Computed values

[HISS] interstitial H near the interface of amorphous SiO2 on amorphous InGaZnO4 (model 2), 0.8 Å into the amorphous InGaZnO4 from interface 2, bonded to 1 O at charge +1, bonded to 1 Ga + 1 In at charge -1 (remark: one site in one model; shallow levels aren't counted): charge state stable throughout the band gap of amorphous InGaZnO4 = 1 e